First-principles data

Within PBEsol, the band of the bend of CH bonded to two C and Ir (mixed with the C-C stretch of CH2 bonded to two C; the 5th highest in wavenumber of 8 such; 2 modes per cell) at the reacting site after the step O-H* + Ir(EtCp)(cod) → O-Ir(cod)* + EtCpH (cod = 1,5-cyclooctadiene) on (101) surface of α-cristobalite SiO2 with 4.9 Q³ silanols/nm² (1.6 nm² cell) (remark: such values missed their lab check in r2SCAN+rVV10; another conformer than in r2SCAN+rVV10; the product may have lower forms) is found to have a harmonic wavenumber (intensity-weighted mean) of 962 cm-1.